{"formula": "LiCoSc2", "sg": "Fm-3m", "xc": "DFT (PBEsol)", "density of states within about 0.4 eV of the Fermi level [states/eV per atom]": 0.656}
{"formula": "GeSi2C2Sn", "sg": "P3m1", "xc": "DFT (PBEsol)", "density of states within about 0.4 eV of the Fermi level [states/eV per atom]": 0.140}
{"formula": "HfZr2N2", "sg": "P2/m", "xc": "DFT (r2SCAN)", "density of states within about 0.4 eV of the Fermi level [states/eV per atom]": 0.388, "energy of mixing from Hf3N2 and Zr3N2 in the R-3m structure [meV/atom]": -1.534}
{"formula": "SnGeSi", "sg": "P3m1", "case": "B at the Si position (B_{Si}) (next to 1 Ge and 3 Si), 25% B-doped", "xc": "DFT (LDA)", "density of states within about 0.4 eV of the Fermi level [states/eV per atom]": 0.210}
{"formula": "Ru2CoNiAl4", "sg": "R-3m", "case": "neutral Co on the Ru site (Co_{Ru}), 32-atom supercell", "xc": "DFT (PBE)", "remark": "doubtful: the average over energy may be far from the value at the Fermi level itself, and can even change the other way", "density of states within about 0.4 eV of the Fermi level [states/eV per atom]": 0.304}
{"formula": "NbWCSi", "sg": "Pmm2", "case": "As substituting for Si, 1 in 8", "xc": "LAK", "density of states within about 0.4 eV of the Fermi level [states/eV per atom]": 0.389}
{"formula": "BaMg14Ga", "sg": "Amm2", "case": "Cd substituting for Mg (site 1 of 7), 1 in 28", "xc": "DFT (PBEsol)", "density of states within about 0.4 eV of the Fermi level [states/eV per atom]": 0.456}
{"formula": "TaNb2CN2", "sg": "P3m1", "case": "Zr at the Nb position (Zr_{Nb}) (next to 3 C and 3 N), substituted fraction x = 1/8", "xc": "DFT (PBE)", "density of states within about 0.4 eV of the Fermi level [states/eV per atom]": 0.439}
{"formula": "MoVSTe3", "sg": "P3m1", "case": "neutral missing Te atom (Va_{Te}) (site 2 of 3), 24-atom supercell", "xc": "rVV10", "remark": "doubtful: the average over energy may be far from the value at the Fermi level itself, and can even change the other way", "density of states within about 0.4 eV of the Fermi level [states/eV per atom]": 0.469}
{"formula": "Sr2Sc2CAs2", "sg": "P-6m2", "xc": "DFT (PBEsol)", "density of states within about 0.4 eV of the Fermi level [states/eV per atom]": 0.362}
{"formula": "SnSi4C3Ge2", "sg": "P3m1", "case": "neutral missing Ge atom (v_{Ge}) (4-fold site), 30-atom supercell", "xc": "GFN1-xTB (tight binding)", "density of states within about 0.4 eV of the Fermi level [states/eV per atom]": 0.171}
{"formula": "Ti3VC2N2", "sg": "R3m", "case": "S at the C position (S_{C}) (next to 3 Ti and 3 V), 25% S-doped", "xc": "LAK", "density of states within about 0.4 eV of the Fermi level [states/eV per atom]": 0.457}
{"formula": "CaMgHf2P4", "sg": "P4/mmm", "case": "neutral interstitial Ca (Ca_{i}), 32-atom supercell", "xc": "AM05", "density of states within about 0.4 eV of the Fermi level [states/eV per atom]": 0.208}
{"formula": "Zr4C3N", "sg": "Pm-3m", "xc": "DFT (PBEsol)", "density of states within about 0.4 eV of the Fermi level [states/eV per atom]": 0.201, "energy of mixing from ZrN and ZrC in the Fm-3m structure [meV/atom]": -39.84}
{"formula": "YIn3N4", "sg": "Pm-3m", "xc": "DFT (LDA)", "density of states within about 0.4 eV of the Fermi level [states/eV per atom]": 0.041}
{"formula": "ordered Sn0.25Si0.75", "sg": "I-42d", "xc": "DFT (LDA)", "density of states within about 0.4 eV of the Fermi level [states/eV per atom]": 0.370}
{"formula": "SrAg5", "sg": "P6/mmm", "xc": "DFT (PBEsol)", "density of states within about 0.4 eV of the Fermi level [states/eV per atom]": 0.396}
{"formula": "Ti4Nb3Al9", "sg": "P4/mmm", "case": "neutral missing Nb atom (v_{Nb}) (site 1 of 2), 32-atom supercell", "xc": "MS2", "remark": "doubtful: the average over energy may be far from the value at the Fermi level itself, and can even change the other way", "density of states within about 0.4 eV of the Fermi level [states/eV per atom]": 0.619}
{"formula": "Fe3Ni5", "sg": "P2/m", "xc": "DFT (PBEsol)", "density of states within about 0.4 eV of the Fermi level [states/eV per atom]": 1.032, "spin polarisation near the Fermi level [%]": -44.63, "largest spin moment on one atom [μB]": 2.526}
{"formula": "Ta", "sg": "Im-3m", "xc": "DFT (r2SCAN)", "density of states within about 0.4 eV of the Fermi level [states/eV per atom]": 1.260}
{"formula": "ordered W0.75Mo0.25Si2", "sg": "Cmmm", "xc": "DFT (PBE)", "density of states within about 0.4 eV of the Fermi level [states/eV per atom]": 0.133}
{"formula": "VSiC2", "sg": "P3m1", "xc": "DFT (LDA)", "remark": "doubtful: the average over energy may be far from the value at the Fermi level itself, and can even change the other way", "density of states within about 0.4 eV of the Fermi level [states/eV per atom]": 0.461}
{"formula": "InGaNAs", "sg": "R3m", "case": "neutral missing In atom (v_{In}), 28-atom supercell", "xc": "DFT (PBE)", "remark": "doubtful", "density of states within about 0.4 eV of the Fermi level [states/eV per atom]": 0.271}
{"formula": "HfTiCO", "sg": "R3m", "case": "neutral Ti on the Hf site (Ti_{Hf}), 28-atom supercell", "xc": "DFT (r2SCAN)", "density of states within about 0.4 eV of the Fermi level [states/eV per atom]": 0.363}